DFT results

- MgCd$_{2}$S$_{3}$ [Imm2, #44], Cd-on-S antisite (Cd$_{S}$), 2b site (0, 0.5, 0.27): HSE E(4+/2+) - E$_{VBM}$ 0.34 eV, E$_{CBM}$ - E(4+/2+) 2.44 eV
- MgO (magnesia), interstitial Al diffusion, triply positive: HSE E$_{m}$ (3D) 1.22 eV
- Ti7TaC8 [Fm-3m], (110) surface, ending in Ti3TaC4 over Ti4C4: r²SCAN vacuum work function 4.02 eV
- Ni0.5Fe0.5CO3 [R-3c], random alloy: r2SCAN+U mean absolute spin magnetic moment within Fe atomic spheres 3.49 μ_B, mean absolute spin magnetic moment within Ni atomic spheres 1.72 μ_B